Simulation summary

Compound  Case  Functional  Remark  Result
amorphous SiO$_2$ surface bearing 4.1 OH groups per nm²  reaction O-H* + Ru(acac)2(CO)2 → O-Ru(acac)(CO)2* + Hacac (Ru(acac)2(CO)2 = bis(acetylacetonato)dicarbonylruthenium) at a full inhibitor layer of acetic acid (bound by AcOH + OH* → C2H3O2* + H2O; 3.4 per nm²), less one molecule per cell,, 1.45 nm² cell, gas at 10 Pa  transition-state theory on HSE06-D3(BJ)//r²SCAN+rVV10  not checked against measurements; one patch of a glass that a learned potential made; the slab has a lower form; with estimated vibrations  Arrhenius activation energy of the reaction from the adsorbed state at 250 °C 1.32 eV; log10 of the surface reaction rate constant relative to the adsorbed state, k in s⁻¹, T = 250 °C -1.4; log10 of the reverse rate constant in s⁻¹ at 250 °C 7.6; −k$_B$ d ln k$_{des}$/d(1/T) of the gaseous product at 250 °C 0.68 eV; log10 k$_{des}$ (k$_{des}$ in s⁻¹) for the gaseous product at 250 °C 12.3; log10 of the reactive sticking coefficient at 250 °C -10.9
a-Si$_3$N$_4$ with 4.3 NH$_2$/nm² and 4.3 NH/nm²  reaction [C5H9O2]* + Mo(CO)6 → [C5H9O2]Mo(CO)5* + CO at a full inhibitor layer of pivalic acid (bound by tBuCOOH + NH2* → C5H9O2* + NH3; 3.4 per nm²), less one molecule per cell,, 1.16 nm² cell, gas at 10 Pa  transition-state theory on r²SCAN+rVV10  not checked against measurements; its edge-sharing tetrahedra may be unusually reactive; one patch of a glass that a learned potential made; the slab has a lower form; with estimated vibrations  Arrhenius activation energy of the reaction from the adsorbed state at 250 °C 1.36 eV; log10 of the prefactor of the reaction from the adsorbed state in s⁻¹ at 250 °C 12.6; log10 of the surface reaction rate constant relative to the adsorbed state, k in s⁻¹, T = 250 °C -0.6; log10 of the reverse rate constant in s⁻¹ at 250 °C 8.8; log10 of the reactive sticking coefficient at 250 °C -12.5
amorphous Al$_2$O$_3$ surface bearing 7.2 OH groups per nm²  reaction O-[C6H15Si]* + MoO2Cl2 → O-MoOCl2(O[C6H15Si])* at a full inhibitor layer of butyl(dimethylamino)dimethylsilane (bound by SiMe2(nBu)(NMe2) + H* → SiC6H15* + C2H7N; 2.7 per nm²), 1.11 nm² cell, gas at 10 Pa  transition-state theory on ωB97M-V//r²SCAN+rVV10  not checked against measurements; a higher saddle may lie on the way; an unconfirmed saddle; one patch of a glass that a learned potential made; the slab has a lower form; with estimated vibrations  Arrhenius activation energy of the reaction from the adsorbed state at 400 °C 1.19 eV; log10 of the surface reaction rate constant relative to the adsorbed state, k in s⁻¹, T = 400 °C 2.5; log10 of the reverse rate constant in s⁻¹ at 400 °C 2.9; log10 of the forward turnover frequency in s⁻¹ at 400 °C, neglecting the reverse reaction -7.1
W (110), bare  reaction Hf(MeCp)2Me(OMe) → Hf(MeCp)2(OMe)* + Me* (Hf(MeCp)2Me(OMe) = methoxo(methyl)bis(methylcyclopentadienyl)hafnium) at a full inhibitor layer of trimethoxy(propyl)silane (bound by Si(nPr)(OMe)3 → SiC5H13O2* + CH2O* + ½ H2; 2.0 per nm²), less one molecule per cell,, 1.48 nm² cell, gas at 10 Pa  transition-state theory on r²SCAN+rVV10  not checked against measurements; from a constrained structure, not a true saddle; the reference layer relaxed to a lower form; with estimated vibrations  Arrhenius activation energy of the reaction from the adsorbed state at 250 °C 0.50 eV; log10 of the prefactor of the reaction from the adsorbed state in s⁻¹ at 250 °C 13.1; log10 of the surface reaction rate constant relative to the adsorbed state, k in s⁻¹, T = 250 °C 8.3; log10 of the forward turnover frequency in s⁻¹ at 250 °C, neglecting the reverse reaction 4.1
bare amorphous HfO2  reaction HfCl4 → HfCl3* + Cl*, 1.19 nm² cell, gas at 10 Pa  transition-state theory on HSE06-D3(BJ)//r²SCAN+rVV10  r2SCAN+rVV10 missed its lab check on sticking probabilities; an unconfirmed saddle; one patch of a glass that a learned potential made; other bonds change too; the adsorbed molecule has a nearly broken bond; with estimated vibrations  Arrhenius activation energy of the reaction from the adsorbed state at 250 °C 0.09 eV; log10 of the surface reaction rate constant relative to the adsorbed state, k in s⁻¹, T = 250 °C 12.4; log10 of the forward turnover frequency in s⁻¹ at 250 °C, neglecting the reverse reaction 4.1
Ru (0001), bare  reaction CHO2* + H2O → HCOOH + OH* at a full inhibitor layer of HCOOH (bound by HCOOH → CHO2* + ½ H2; 7.6 per nm²), 1.57 nm² cell, gas at 10 Pa  transition-state theory on optB88-vdW//r²SCAN+rVV10  r2SCAN+rVV10 missed its lab check on layers' densities and losses  Arrhenius activation energy of the reaction from the adsorbed state at 250 °C 1.76 eV; log10 of the surface reaction rate constant relative to the adsorbed state, k in s⁻¹, T = 250 °C -3.9; log10 of the reactive sticking coefficient at 250 °C -14.2